DFT results

TaWTe4 (space group P-6m2), Sb_Te center (next to 3 Ta), 6.25% Sb
functional: revTPSS
remark: doubtful: the average over energy may be far from the value at the Fermi level itself, and can even change the other way
density of states within about 0.4 eV of the Fermi level: 0.468 states/eV per atom